Simulation summary

rhombohedral calcium magnesium telluride CaMgTe2 [R-3m] (biaxial ε∥ = -3.6%, (0001) plane) was studied in r2SCAN, where its theoretical band gap equals 1.8 eV.
Within HSE06, Lu2PdZnO6 [R-3] is found to have a theoretical band gap of 3.3 eV.